Simulation summary

## Cs16Li16Co7O28(CO4) in P1
r²SCAN+U results
remark: the magnetic order is undecided
magnetic moment per atom: 0.07 μB/atom

## RbBa3Ir6O19 in No. 4
DFT-r2SCAN results
average volume per atom: 14.6 A^3/atom

## MgIn2Te4 in R-3m
r²SCAN+rVV10 results
E_form: -0.60 eV atom⁻¹

## ScCoSi2 in No. 63
DFT-r2SCAN results
K0: 139 GPa

## ScZr2C2N in No. 71
DFT-r2SCAN results
K0: 219 GPa

## BaSc4Ru3Ge in No. 129
DFT-r2SCAN results
average volume per atom: 20.5 A^3/atom

## MgAuScO3 in No. 11
DFT-r2SCAN results
E_form: -2.59 eV atom⁻¹

## ordered Cs0.875Rb0.125 in No. 225
DFT-r2SCAN results
E_form: 0.00 eV atom⁻¹

## ordered In1.5Ga0.5O3 in No. 206, (332) slab
DFT-r2SCAN results
surface energy: 1.12 J/m2

## tetragonal NbO(PO4)
DD-RSH-CAM with spin-orbit coupling results
calculated bandgap energy: 6.45 eV

## CdNiTi2O7 in Cmcm
DFT-r2SCAN results
theoretical density: 5.79 g/cm3
signed distance to the hull of all other phases (positive above): 65 meV atom⁻¹
cohesion energy: 5.43 eV atom⁻¹

## delta′-Ti2N, (100) slab
the study of adsorption in HSE06+D4 (starting from r²SCAN's structures) results
HSE06+D4 adsorption energy of chlorine: -3.00 eV

## MgNb2Se4 in No. 60
DFT-HSE06 results
calculated direct band gap: 0.83 eV
calculated band gap in the presence of spin-orbit coupling: 0.68 eV

## Fe4O5 in No. 63
r²SCAN+U results
shear modulus of elasticity: 69 GPa
tensile modulus: 186 GPa

## Y2Pd2O5 in No. 84, (110) slab, slab: large
the study of adsorption in HSE06 (starting from r²SCAN's structures) results
HSE06-calculated hydrogen adsorption energy ΔE_H: -0.64 eV

## PrEu2O3 in No. 164
DFT-r2SCAN results
remark: 4f moments left out; the magnetic order is undecided
magnetic moment per atom: 2.29 μB/atom